Q: What does r2SCAN give for an ordered substitutional alloy with Cd occupying 1/16 of the Mo sites in Mo (Im-3m) (Mo15Cd (Pm-3m), neutral cell, [100] uniaxial tension with lateral and shear stresses relaxed)?
A: The volume change (at 1% tensile strain) is 0.4 %, the volume change (at 2.5% tensile strain) is 1.0 %, the volume change (at 5% tensile strain) is 2.1 %, the volume change (at 7.5% tensile strain) is 3.0 %, the volume change (at 10% tensile strain) is 3.8 % and the volume change (at 11.2% tensile strain) is 4.0 %.